Computed values

monoclinic Ca₃Ac₂Ge₄ [P2₁/c, No. 14] by DFT (r2SCAN) => shear modulus 38 GPa, Young's modulus 91 GPa
hexagonal Cd₄In₂O₇ [P6₃/mmc, No. 194] by DFT (r2SCAN) => shear modulus 24 GPa, Young's modulus 67 GPa
tetragonal Sc₂ZrOs₂Cd [P4/mmm, No. 123] by DFT (r2SCAN) => shear modulus 67 GPa, Young's modulus 170 GPa
alpha-Bi₂O₂(SeO₃) [Aem2, No. 39] by r2SCAN+rVV10 => shear modulus 25 GPa, Young's modulus 65 GPa
NiAu2GeO4 [P2/m] by r2SCAN+U => shear modulus 60 GPa, Young's modulus 162 GPa
Zr9Mo4Co [P63/mmc] by DFT (r2SCAN) => shear modulus 37 GPa, Young's modulus 102 GPa
2H-SiC [P6₃mc, No. 186] by r2SCAN+rVV10 => shear modulus 201 GPa, Young's modulus 467 GPa; vs measured: SiC (phase not stated): shear modulus 179 GPa (ceramic, armour-grade tile, density 3.152 g/cm3, ultrasonic); SiC (α, P63mc): Young's modulus 450 GPa (pressureless-sintered dense commercial ceramic)
rhombohedral Nd₃TmO₆ [R-3, No. 148] by DFT (r2SCAN) => shear modulus 55 GPa, Young's modulus 145 GPa
tetragonal Y₂Ni₄AlSi₃ [P-4m2, No. 115] by DFT (PBEsol) => shear modulus 69 GPa, Young's modulus 178 GPa
rhombohedral Ge₅Te₆ [R-3, No. 148] by DFT (r2SCAN) => shear modulus 17 GPa, Young's modulus 41 GPa
rhombohedral Zr₃Ta₂C₅ [R-3m, No. 166] by DFT (r2SCAN) => shear modulus 203 GPa, Young's modulus 489 GPa
rhombohedral Ca₄Se₃ [R-3m, No. 166] by r2SCAN+rVV10 => shear modulus 25 GPa, Young's modulus 63 GPa
monoclinic CsPO₃ [P2₁/c, No. 14] by r2SCAN+rVV10 => shear modulus 12 GPa, Young's modulus 31 GPa
orthorhombic Mn₃Ir₅ [Cmmm, No. 65] by DFT (r2SCAN) => shear modulus 156 GPa, Young's modulus 388 GPa
Ca5VO6 [C2/m] by DFT (r2SCAN) => shear modulus 85 GPa, Young's modulus 208 GPa
rhombohedral Hf₂Nb₂C₃ [R-3m, No. 166] by DFT (r2SCAN) => shear modulus 151 GPa, Young's modulus 373 GPa
trigonal PtSeS [P3m1, No. 156] by r2SCAN+D4 => shear modulus 31 GPa, Young's modulus 76 GPa
trigonal ordered Mg₀.₅Cd₀.₅Se₀.₅S₀.₅ [P3m1, No. 156] by r2SCAN+rVV10 => shear modulus 17 GPa, Young's modulus 45 GPa
monoclinic AuAsO₄ [C2/c, No. 15] by DFT (r2SCAN) => shear modulus 16 GPa, Young's modulus 40 GPa
monoclinic Ba₂CeAg₂S₅ [C2/m, No. 12] by r2SCAN+rVV10 => shear modulus 24 GPa, Young's modulus 62 GPa
Ca2Nb2O7 [Fd-3m] by DFT (r2SCAN) => shear modulus 101 GPa, Young's modulus 248 GPa
olivine-type CaMgGeO₄ by DFT (r2SCAN) => shear modulus 55 GPa, Young's modulus 139 GPa
orthorhombic NdIrGe [Pnma, No. 62] by DFT (r2SCAN) => shear modulus 41 GPa, Young's modulus 112 GPa
monoclinic Sc₃RhC₄ [C2/m, No. 12] by DFT (r2SCAN) => shear modulus 126 GPa, Young's modulus 309 GPa
NdAg8Zn4 [I4/mmm] by DFT (r2SCAN) => shear modulus 27 GPa, Young's modulus 74 GPa
HfRhZn [Cmcm] by r2SCAN+rVV10 => shear modulus 72 GPa, Young's modulus 189 GPa
tetragonal In₂AsS [P4/mmm, No. 123] by DFT (r2SCAN) => shear modulus 41 GPa, Young's modulus 103 GPa
rhombohedral MgMnTe₂ [R-3m, No. 166] by DFT (r2SCAN) => shear modulus 33 GPa, Young's modulus 83 GPa
orthorhombic Bi₅O₇I [Ibca, No. 73] by DFT (r2SCAN) => shear modulus 21 GPa, Young's modulus 49 GPa
monoclinic CaGd₂Te₄ [C2/m, No. 12] by DFT (r2SCAN) => shear modulus 20 GPa, Young's modulus 48 GPa
orthorhombic LaAu [Cmcm, No. 63] by DFT (r2SCAN) => shear modulus 18 GPa, Young's modulus 49 GPa
rhombohedral TmIr₃Ge₇ [R-3c, No. 167] by DFT (r2SCAN) => shear modulus 96 GPa, Young's modulus 241 GPa